## scission of Al(C2H5)3F* into Al(C2H5)3* and F* on γ-TiAl(110) terminated by Al
harmonic transition-state theory on rev-vdW-DF2 results
remark: this method missed its lab check on barriers; the surface itself rearranges; DFT didn't follow the whole path
lg(k_fwd/s⁻¹) at 200 °C: 2.2
lg(k_fwd/s⁻¹) at 300 °C: 3.9
lg(k_fwd/s⁻¹) at 400 °C: 5.0
log10 k_b (s⁻¹ per site, unit coverages) at 300 °C: 7.5

## the reaction MoF2* → MoF* + F* on Mo(110) precovered with 10.7 C per nm², 1.12 nm² cell
rev-vdW-DF2 results
remark: this method missed its lab check on clean surfaces' barriers; the layer has a lower arrangement that the search missed; the surface itself rearranges; the layer rearranges into a higher form than its reference, and a lower one may exist; may include a further rebuilding of the surface; the saddle is mainly another motion than the bond's breaking
TS energy shift, covered minus clean surface, gas-referenced: -2.64 eV

## the reaction IrF6* + B* → IrF5* + BF* on Ir(111)
rev-vdW-DF2 results
remark: the saddle is only one stage's, and another may be higher; DFT didn't follow the whole path
Ir-F bond length in the transition state (breaking bond): 1.92 Å
TS F···B distance (bond formation): 2.47 Å
magnitude of the imaginary frequency at the transition state in the rigid-slab approximation: 24 cm⁻¹
Q_ads^TS (Bader, net): -0.48 e
ΔE_ZPE‡ for the forward reaction: 0.00 eV

## O2/MoSi2(10-11) (hexagonal phase, Si termination)
optB88-vdW//rev-vdW-DF2 results
remark: the same calculation in rev-vdW-DF2 missed its lab check on binding energies
harmonic-oscillator adsorption free energy at 10 Pa, 200 °C: -1.71 eV
harmonic-oscillator adsorption free energy at 10 Pa, 300 °C: -1.47 eV
harmonic-oscillator adsorption free energy at 10 Pa, 400 °C: -1.23 eV

## the reaction CH2N* → CH2* + N* on Ni-terminated δ-Ni2Si(100) (axes b < a < c)
harmonic transition-state theory on optB88-vdW//rev-vdW-DF2 results
remark: the same calculation in rev-vdW-DF2 missed its lab check on barriers
lg(k_fwd/s⁻¹) at 200 °C: -2.3
lg(k_fwd/s⁻¹) at 300 °C: 0.3
lg(k_fwd/s⁻¹) at 400 °C: 2.0
log10 k_b (s⁻¹ per site, unit coverages) at 300 °C: 5.4

## clean (0001) surface of ruthenium, reaction Hf(NMe2)4 → C8H23HfN4* + H* (by C-H scission; Hf(NMe2)4 = tetrakis(dimethylamido)hafnium) at a full inhibitor layer of isopropanol (bound by iPrOH → C3H7O* + ½ H2; 3.8 per nm²), slab cell with a surface area of 1.57 nm²
r2SCAN+rVV10 results
remark: not checked against measurements; the inhibitors move aside, over an unknown barrier
ΔE_rxn (separated reactants → adsorbed products): -0.33 eV

## the gas-phase reaction Ru(cymene) + Si(NH2)4 → RuH(NHSi(NH2)3)(cymene), second reactant: a molecular model of an amino group; surface modeled: silicon nitride; cymene: p-cymene
ωB97X-D3(BJ) (ωB97X-V for some structures) results
remark: the new group bends back onto the metal, which a surface may not allow
ΔS_r(T = 298 K, P = 1 bar): -212.4 J/(mol K)
zero-point energy correction to the reaction enthalpy: 7.2 kJ mol⁻¹

## clean C54-TiSi2(001), B atom (bonded to 3 F, and to Si of the surface) of intact adsorbed BF3, θ = 0.64 nm⁻²
r2SCAN ΔSCF on r2SCAN+rVV10 geometries results
remark: not checked against measurements; the thin slab distorts; the surface is metastable, as it has a lower form
shift in B 1s core ionisation energy (binding energy plus adsorbate-free surface work function) relative to boron attached to 3 F in BF3 gas: -6.70 eV
initial-state B 1s CLS vs B bonded to 3 F in BF3(g), after adding Φ of the adsorbate-free surface: -2.00 eV
core-hole screening part of ΔE_B(B 1s) relative to B coordinated by 3 F in BF3(g), with the adsorbate-free work function Φ added: -4.70 eV

## a-InGaZnO4, Zn atom (bonded to 4 O; 2.53 Å from the defect) at interstitial H (charge -1; as a hydroxyl; nearest metals In at 2.4 Å, Zn at 2.5 Å, Ga at 2.6 Å, Zn at 2.9 Å and In at 3.0 Å)
r²SCAN results
remark: not checked against measurements; a learned potential made the glass; the structure isn't a minimum in HSE06; it may ionize in a larger cell; metals trap two of the electrons, and in HSE06 such forms are almost never as stable as charge +1; without the cell's charged background, about 0.2 eV higher per unit of positive charge; with the core hole its sign may differ
initial-state Zn 1s core-level shift (CLS) from the mean Zn binding energy in the defect-free film: 0.01 eV
change in the atom's initial-state Zn 1s binding energy on introducing the defect: 0.22 eV

## gaseous Si2H5(NiPr2), name: (diisopropylamino)disilane
PBE0-D3(BJ)//ωB97X-D3(BJ) results
VIE: 7.58 eV
adiabatic ionisation energy: 7.31 eV

## diffusion of subsurface C toward the Co/Si-terminated CoSi2(110) surface, C_sub → C_ads at 1.2 atoms nm⁻², minimum-energy sites, subsurface site taken within the first 2.15 Å
BEEF-vdW + harmonic transition-state theory on rescaled rev-vdW-DF2 geometries and vibrations results
remark: not checked against measurements; a lower route may have been missed
log₁₀[k(200 °C)/s⁻¹]: 10.0
log₁₀[k(300 °C)/s⁻¹]: 10.5
log₁₀[k(400 °C)/s⁻¹]: 10.9

## hydroxylated α-Al2O3(0001) surface with 15.3 bridging OH groups per nm², Ti atom (in C9H21O3Ti; bonded to 3 O, and to 3 O of the surface) of the adsorbed product of the step O-H* + Ti(OiPr)4 → O-Ti(OiPr)3* + iPrOH, θ = 0.73 nm⁻²
HSE06 ΔSCF on r2SCAN+rVV10 geometries results
remark: not checked against measurements; the product may have lower forms; less sure for a transition metal in a compound
core-level Ti 2p3/2 binding-energy shift (relative to Ti bonded to 4 O in gaseous Ti(OiPr)4): -0.90 eV